compound & case & theory & remark & core-level N 1s binding-energy shift (relative to N bonded to 2 C and Si in gaseous SiMe3(NEt2)) [eV] \\
\hline
α-cristobalite SiO$_{2}$(101) slab with single (Q3) silanols at a coverage of 4.9 nm⁻² & N atom (in C6H16NSi; bonded to 2 C and Si; accepting an H bond from O) of the adsorbed product of the step O-H* + SiMe3(NEt2) → O-SiMe2(NEt2)* + CH4, at a coverage of 0.61/nm² & PBEsol ΔSCF on r2SCAN+rVV10 geometries & not checked against measurements; the product may have lower forms & 0.81 \\